Calculated properties

formula; space group; system; method; remark; result
Fe3IrAl4; P4/mmm, tetragonal; -; PBEsol; -; net moment 0.22 μB per atom
LaScCu4; Cmmm, orthorhombic; Ni_Cu, 1 of 16 replaced; HSE12s; -; density of states within about 0.4 eV of the Fermi level 0.551 states/eV per atom
ZrSi2; C2/c; -; LDA; -; density of states within about 0.4 eV of the Fermi level 0.270 states/eV per atom
Li2MnSnSe4; I-4; neutral Se interstitial, 32-atom cell, from the pure elements; LDA; doubtful: it includes the strain energy of another functional's geometry; defect formation energy 0.88 eV
ordered Nb2In0.5Ga0.5B; P-6m2, hexagonal; Ge_Ga, 1 of 4 replaced; r²SCAN; -; "lattice constant a 3.223 Å; lattice constant c 14.05 Å; mean distance from the doped site to its 6 nearest neighbours 2.813 Å; change in volume per atom -0.266 %"
CoCuAl4; P3m1; Si substituting for Al (next to 9 Al and 3 Cu), 1 in 16; r²SCAN; -; substitution energy 0.59 eV
HfZrMo; -; (100) thin film, ≈8 Å thick, Zr → Sc substitution at the outermost Zr sites; PBEsol; -; "mean distance to the nearest neighbour 2.726 Å; height between the outermost atoms 6.716 Å; distance from a replaced site to the nearest atom of the rest of the film 2.857 Å"
NbW; Amm2, orthorhombic; -; SevenNet-l3i5 (machine-learned potential); -; volume 17.1 Å³ per atom
SrCaZrPbO6; R3, rhombohedral; -; HSE06; -; "elastic constant C44 69.35 GPa; highest zone-centre vibration of the computed cell 729.2 cm⁻¹; energy of mixing from Ca2ZrPbO6 and Sr2ZrPbO6 in the R3 structure 10.14 meV/atom; Poisson's ratio (Hill average) 0.291; longitudinal speed of sound in a polycrystal 6.116 km/s; transverse speed of sound in a polycrystal 3.320 km/s"
NbRu2NiAl2; Amm2, orthorhombic; -; PET-OMat-S (machine-learned potential); -; energy of formation -0.53 eV per atom
FePt3Ni12; I4/mmm, tetragonal; Ni_Pt^× (site 1 of 2), simulation box of 32 atoms; r²SCAN; -; "mean outward shift of the defect site's first shell of neighbours -0.046 Å; largest shift of a host atom 0.051 Å"
Ca4Au5In; P4/mmm; (110) surface, 10.1 Å film; HSE06; doubtful: it includes the strain energy of another functional's geometry; surface energy 0.56 J/m²